{"formula": "5-layer stack of BN in Ab Bc Ca Ac Ca stacking", "case": "site letters run upward through the stack, cations lowercase and anions uppercase", "xc": "rev-vdW-DF2", "remark": "not checked against measurements", "valence band maximum relative to the vacuum above [eV]": -5.758, "conduction band minimum relative to the vacuum above [eV]": -1.809}
{"formula": "α-In₂Se₃-type Ga₂S₃ bilayer with AbBcA BaCcB stacking and the fourfold-coordinated cations of both layers away from the interface", "case": "site letters run upward through the stack, cations lowercase and anions uppercase", "xc": "DFT (LDA)", "remark": "not checked against measurements", "valence band maximum relative to the vacuum above [eV]": -5.350, "conduction band minimum relative to the vacuum above [eV]": -3.790}
{"formula": "AbA-BcB-stacked bilayer of Janus WSSe (Se-W-S, bottom to top) on WSe₂", "case": "stacking notation starts at the bottom, capitals mark anions, common in-plane lattice imposed on the layers", "xc": "r2SCAN+rVV10", "remark": "not checked against measurements", "valence band maximum relative to the vacuum above (at Γ) [eV]": -5.841, "share of the valence band maximum on layer 1 from the bottom [%]": 18, "share of the valence band maximum on layer 2 from the bottom [%]": 82, "conduction band minimum relative to the vacuum above (at 0.55 of the way from Γ to K) [eV]": -4.357, "share of the conduction band minimum on layer 1 from the bottom [%]": 73, "share of the conduction band minimum on layer 2 from the bottom [%]": 27}
{"formula": "4-layer stack of H-MoTe2 in AbA BaB AcA CaC stacking", "case": "site letters run upward through the stack, cations lowercase and anions uppercase", "xc": "HSE06 on r2SCAN+rVV10 geometries", "remark": "not checked against measurements", "valence band maximum relative to the vacuum above (at Γ) [eV]": -5.166, "share of the valence band maximum on layer 1 from the bottom [%]": 5, "share of the valence band maximum on layer 2 from the bottom [%]": 27, "share of the valence band maximum on layer 3 from the bottom [%]": 50, "share of the valence band maximum on layer 4 from the bottom [%]": 19, "conduction band minimum relative to the vacuum above (at 0.60 of the way from Γ to K) [eV]": -3.840}
{"formula": "bilayer 3R-MoSe₂ with stacking sequence AbA-BcB from bottom to top", "case": "εxx = εyy = -1%, atomic planes listed from the bottom, A/B/C for anions and a/b/c for cations", "xc": "HSE06 on r2SCAN+rVV10 geometries", "remark": "not checked against measurements", "valence band maximum relative to the vacuum above (at Γ) [eV]": -5.674, "share of the valence band maximum on layer 1 from the bottom [%]": 48, "share of the valence band maximum on layer 2 from the bottom [%]": 52, "conduction band minimum relative to the vacuum above (at 0.55 of the way from Γ to K) [eV]": -3.799, "share of the conduction band minimum on layer 1 from the bottom [%]": 57, "share of the conduction band minimum on layer 2 from the bottom [%]": 43}
{"formula": "180°-twisted heterobilayer of SnS₂ atop HfS₂ with the stacking sequence AbC AcB", "case": "stacking notation starts at the bottom, capitals mark anions, common in-plane lattice imposed on the layers", "xc": "rev-vdW-DF2 with spin-orbit coupling", "remark": "not checked against measurements", "valence band maximum relative to the vacuum above (at Γ) [eV]": -6.506, "share of the valence band maximum on layer 1 from the bottom [%]": 99, "share of the valence band maximum on layer 2 from the bottom [%]": 1, "conduction band minimum relative to the vacuum above (at M) [eV]": -5.424, "share of the conduction band minimum on layer 1 from the bottom [%]": 2, "share of the conduction band minimum on layer 2 from the bottom [%]": 98}
{"formula": "bilayer 3R-WSe₂ with stacking sequence AbA-BcB from bottom to top", "case": "εxx = εyy = -4%, atomic planes listed from the bottom, A/B/C for anions and a/b/c for cations", "xc": "rev-vdW-DF2 with spin-orbit coupling", "remark": "not checked against measurements", "valence band maximum relative to the vacuum above (at K) [eV]": -4.980, "share of the valence band maximum on layer 1 from the bottom [%]": 1, "share of the valence band maximum on layer 2 from the bottom [%]": 99, "conduction band minimum relative to the vacuum above (at 0.56 of the way from Γ to K) [eV]": -4.090, "share of the conduction band minimum on layer 1 from the bottom [%]": 56, "share of the conduction band minimum on layer 2 from the bottom [%]": 44}
{"formula": "parallel bilayer of CdI2-type ZnCl2 on H-MoTe2 in AbA CaB stacking", "case": "stacking notation starts at the bottom, capitals mark anions, common in-plane lattice imposed on the layers", "xc": "HSE06 on r2SCAN+rVV10 geometries", "remark": "not checked against measurements", "valence band maximum relative to the vacuum above (at K) [eV]": -5.069, "share of the valence band maximum on layer 1 from the bottom [%]": 100, "share of the valence band maximum on layer 2 from the bottom [%]": 0.00, "conduction band minimum relative to the vacuum above (at K) [eV]": -3.541, "share of the conduction band minimum on layer 1 from the bottom [%]": 100, "share of the conduction band minimum on layer 2 from the bottom [%]": 0.00}
{"formula": "4-layer stack of WSi2N4 in AbBcBbA BcCaCcB AbBcBbA BcCaCcB stacking", "case": "site letters run upward through the stack, cations lowercase and anions uppercase", "xc": "DFT (LDA)", "remark": "not checked against measurements", "valence band maximum relative to the vacuum above [eV]": -5.171, "conduction band minimum relative to the vacuum above [eV]": -3.279}
{"formula": "one layer of Bi₂Se₃ placed on one layer of In₂Se₃ in its polar α phase", "case": "1×1 polar layer strained to the 1×1 Bi₂Se₃ lattice, with its polarization and tetrahedrally coordinated side toward the overlayer", "xc": "rev-vdW-DF2", "remark": "not checked against measurements", "valence band maximum relative to the vacuum above [eV]": -5.490, "conduction band minimum relative to the vacuum above [eV]": -5.268}
{"formula": "two-layer ZrSe₂ in parallel orientation (bottom layer AbC, top layer BcA)", "case": "site letters run upward through the stack, cations lowercase and anions uppercase", "xc": "DFT (LDA)", "remark": "not checked against measurements; rough, as the gap is nearly or fully closed", "valence band maximum relative to the vacuum above [eV]": -5.618, "conduction band minimum relative to the vacuum above [eV]": -5.547}
{"formula": "AA-stacked bilayer 1T-SnS₂", "case": "site letters run upward through the stack, cations lowercase and anions uppercase", "xc": "rev-vdW-DF2 with spin-orbit coupling", "remark": "not checked against measurements", "valence band maximum relative to the vacuum above (at 0.32 of the way from Γ to M) [eV]": -6.898, "share of the valence band maximum on layer 1 from the bottom [%]": 50, "share of the valence band maximum on layer 2 from the bottom [%]": 50, "conduction band minimum relative to the vacuum above (at M) [eV]": -5.490, "share of the conduction band minimum on layer 1 from the bottom [%]": 50, "share of the conduction band minimum on layer 2 from the bottom [%]": 50}
{"formula": "bilayer van der Waals heterostructure of SnS₂ on H-MoTe₂ in the antiparallel AbA BaC configuration", "case": "stacking notation starts at the bottom, capitals mark anions, common in-plane lattice imposed on the layers", "xc": "HSE06 on r2SCAN+rVV10 geometries", "remark": "not checked against measurements", "valence band maximum relative to the vacuum above (at K) [eV]": -5.354, "share of the valence band maximum on layer 1 from the bottom [%]": 100, "share of the valence band maximum on layer 2 from the bottom [%]": 0.00, "conduction band minimum relative to the vacuum above (at M) [eV]": -4.855, "share of the conduction band minimum on layer 1 from the bottom [%]": 4, "share of the conduction band minimum on layer 2 from the bottom [%]": 96}
{"formula": "bilayer of α-In2Se3-type In2S3 (fourfold side down) on α-In2Se3-type In2S3 (fourfold side up) in AcBbA BaAcB stacking", "case": "site letters run upward through the stack, cations lowercase and anions uppercase", "xc": "DFT (LDA)", "remark": "not checked against measurements; a layer's own planes slip at some shifts, so it may keep its form only by symmetry", "valence band maximum relative to the vacuum above [eV]": -7.170, "conduction band minimum relative to the vacuum above [eV]": -6.239}
{"formula": "three-layer WS₂/MoS₂/WS₂ van der Waals heterostructure with the bottom-to-top stacking sequence AbA CaC AbA", "case": "stacking notation starts at the bottom, capitals mark anions, common in-plane lattice imposed on the layers", "xc": "optB86b-vdW", "remark": "not checked against measurements", "valence band maximum relative to the vacuum above [eV]": -5.504, "conduction band minimum relative to the vacuum above [eV]": -4.404}
{"formula": "5-layer stack of MoS2 in AbA CaC BcB AbA BaB stacking", "case": "site letters run upward through the stack, cations lowercase and anions uppercase", "xc": "HSE06 on r2SCAN+rVV10 geometries", "remark": "not checked against measurements", "valence band maximum relative to the vacuum above (at Γ) [eV]": -5.683, "share of the valence band maximum on layer 1 from the bottom [%]": 15, "share of the valence band maximum on layer 2 from the bottom [%]": 43, "share of the valence band maximum on layer 3 from the bottom [%]": 32, "share of the valence band maximum on layer 4 from the bottom [%]": 10, "share of the valence band maximum on layer 5 from the bottom [%]": 1}
{"formula": "bilayer HfSe₂ stacked AbC AcB with one layer rotated in plane by 180°", "case": "εxx = εyy = -2%, atomic planes listed from the bottom, A/B/C for anions and a/b/c for cations", "xc": "optB86b-vdW", "remark": "not checked against measurements; rough, as the gap is nearly or fully closed", "valence band maximum relative to the vacuum above [eV]": -5.300, "conduction band minimum relative to the vacuum above [eV]": -5.188}
{"formula": "MoS₂ monolayer on a polar CuBiP₂S₆ monolayer", "case": "2×2 MoS₂ on the Cu-free side of a 1×1 polar layer, the latter strained to match with its dipole pointing away from the interface", "xc": "r2SCAN+rVV10", "remark": "not checked against measurements", "valence band maximum relative to the vacuum above (at Γ in the supercell's folded zone) [eV]": -6.065, "share of the valence band maximum on layer 1 from the bottom [%]": 7, "share of the valence band maximum on layer 2 from the bottom [%]": 93, "conduction band minimum relative to the vacuum above (at K in the supercell's folded zone) [eV]": -4.383, "share of the conduction band minimum on layer 1 from the bottom [%]": 0.00, "share of the conduction band minimum on layer 2 from the bottom [%]": 100}
{"formula": "5-layer WS₂ with AbA BcB AbA CaC AbA stacking", "case": "site letters run upward through the stack, cations lowercase and anions uppercase", "xc": "HSE06 on r2SCAN+rVV10 geometries", "remark": "not checked against measurements", "valence band maximum relative to the vacuum above (at Γ) [eV]": -5.515, "share of the valence band maximum on layer 1 from the bottom [%]": 9, "share of the valence band maximum on layer 2 from the bottom [%]": 36, "share of the valence band maximum on layer 3 from the bottom [%]": 36, "share of the valence band maximum on layer 4 from the bottom [%]": 16, "share of the valence band maximum on layer 5 from the bottom [%]": 3}
{"formula": "AbbA CbA structure of the antiparallel (AP) bilayer with SnS₂ above GaS", "case": "stacking notation starts at the bottom, capitals mark anions, common in-plane lattice imposed on the layers", "xc": "optB86b-vdW", "remark": "not checked against measurements", "valence band maximum relative to the vacuum above [eV]": -6.292, "conduction band minimum relative to the vacuum above [eV]": -5.332}
{"formula": "an NbOI2-type monolayer of NbOI2", "case": "at -2% strain along the metal-oxygen chain axis with the other axis held, relaxed from a polar start", "xc": "DFT-r2SCAN", "remark": "not checked against measurements; it has no polar well", "valence band maximum relative to the vacuum above [eV]": -5.491, "conduction band minimum relative to the vacuum above [eV]": -4.533}
{"formula": "2L α-In₂Se₃ (AbBcA/BaCcB, tetrahedral sides outward)", "case": "1 GPa out-of-plane compression, bottom-to-top site notation, anions capitalized", "xc": "rev-vdW-DF2", "remark": "not checked against measurements; a layer's own planes slip at some shifts, so it may keep its form only by symmetry", "valence band maximum relative to the vacuum above [eV]": -5.153, "conduction band minimum relative to the vacuum above [eV]": -4.749}
{"formula": "180°-twisted heterobilayer of HfS₂ atop ZrS₂ with the stacking sequence AbC AcB", "case": "stacking notation starts at the bottom, capitals mark anions, common in-plane lattice imposed on the layers", "xc": "DFT (LDA)", "remark": "not checked against measurements", "valence band maximum relative to the vacuum above [eV]": -6.357, "conduction band minimum relative to the vacuum above [eV]": -5.504}
{"formula": "MoSe₂ monolayer on a polar CuBiP₂Se₆ monolayer", "case": "(2×2)/(1×1) supercell, lattice mismatch taken up by the polar layer, its dipole and Cu side facing MoSe₂", "xc": "HSE06 on r2SCAN+rVV10 geometries", "remark": "not checked against measurements", "valence band maximum relative to the vacuum above (at K in the supercell's folded zone) [eV]": -5.732, "share of the valence band maximum on layer 1 from the bottom [%]": 0.00, "share of the valence band maximum on layer 2 from the bottom [%]": 100, "conduction band minimum relative to the vacuum above (at Γ in the supercell's folded zone) [eV]": -3.807, "share of the conduction band minimum on layer 1 from the bottom [%]": 97, "share of the conduction band minimum on layer 2 from the bottom [%]": 3}
{"formula": "parallel-stacked ZrSe₂ (top)/GaSe (bottom) bilayer in the AbbA BcA configuration", "case": "stacking notation starts at the bottom, capitals mark anions, common in-plane lattice imposed on the layers", "xc": "optB86b-vdW", "remark": "not checked against measurements", "valence band maximum relative to the vacuum above [eV]": -5.735, "conduction band minimum relative to the vacuum above [eV]": -5.320}
{"formula": "an NbOI2-type monolayer of NbOBr2", "case": "at +2% biaxial strain, relaxed from a polar start", "xc": "DFT (LDA)", "remark": "not checked against measurements", "valence band maximum relative to the vacuum above [eV]": -5.773, "conduction band minimum relative to the vacuum above [eV]": -5.015}
{"formula": "an α-In2Se3-type monolayer of Ga2Se3", "case": "at +4% biaxial strain, relaxed from a polar start, fourfold metal below and sixfold above", "xc": "DFT-PBEsol", "remark": "not checked against measurements", "valence band maximum relative to the vacuum above [eV]": -6.288, "conduction band minimum relative to the vacuum above [eV]": -5.542}
{"formula": "ML HfSe₂/ML Ga₂Se₃ vdW heterostructure (Ga₂Se₃ in the polar α-In₂Se₃ phase)", "case": "1×1/1×1 stack, matching strain applied to the polar layer, its 6-fold side facing HfSe₂ and its polarization P pointing away", "xc": "r2SCAN+rVV10", "remark": "not checked against measurements", "valence band maximum relative to the vacuum above (at Γ) [eV]": -5.915, "share of the valence band maximum on layer 1 from the bottom [%]": 0.00, "share of the valence band maximum on layer 2 from the bottom [%]": 100, "conduction band minimum relative to the vacuum above (at M) [eV]": -5.038, "share of the conduction band minimum on layer 1 from the bottom [%]": 20, "share of the conduction band minimum on layer 2 from the bottom [%]": 80}
{"formula": "4-layer stack of InSe in AbbA BccB AbbA BaaB stacking", "case": "site letters run upward through the stack, cations lowercase and anions uppercase", "xc": "r2SCAN+rVV10", "remark": "not checked against measurements", "valence band maximum relative to the vacuum above (at 0.11 of the way from Γ to K) [eV]": -5.728, "share of the valence band maximum on layer 1 from the bottom [%]": 16, "share of the valence band maximum on layer 2 from the bottom [%]": 36, "share of the valence band maximum on layer 3 from the bottom [%]": 35, "share of the valence band maximum on layer 4 from the bottom [%]": 14, "conduction band minimum relative to the vacuum above (at Γ) [eV]": -4.549}
{"formula": "parallel-stacked PtSe₂ (top)/ZrS₂ (bottom) bilayer in the AbC AbC configuration", "case": "stacking notation starts at the bottom, capitals mark anions, common in-plane lattice imposed on the layers", "xc": "r2SCAN+rVV10", "remark": "not checked against measurements", "valence band maximum relative to the vacuum above (at 0.17 of the way from Γ to K) [eV]": -5.938, "share of the valence band maximum on layer 1 from the bottom [%]": 9, "share of the valence band maximum on layer 2 from the bottom [%]": 91, "conduction band minimum relative to the vacuum above (at M) [eV]": -5.283, "share of the conduction band minimum on layer 1 from the bottom [%]": 99, "share of the conduction band minimum on layer 2 from the bottom [%]": 1}
{"formula": "bilayer of GaSe-type Ga2SSe (Se-Ga-Ga-S from the bottom) on H-MoTe2 in AbA CaaC stacking", "case": "stacking notation starts at the bottom, capitals mark anions, common in-plane lattice imposed on the layers", "xc": "rev-vdW-DF2", "remark": "not checked against measurements", "valence band maximum relative to the vacuum above [eV]": -5.362, "conduction band minimum relative to the vacuum above [eV]": -4.403}
{"formula": "antiparallel bilayer of PtS2 on H-MoTe2 in AbA CbA stacking", "case": "stacking notation starts at the bottom, capitals mark anions, common in-plane lattice imposed on the layers", "xc": "rev-vdW-DF2", "remark": "not checked against measurements", "valence band maximum relative to the vacuum above [eV]": -5.505, "conduction band minimum relative to the vacuum above [eV]": -4.800}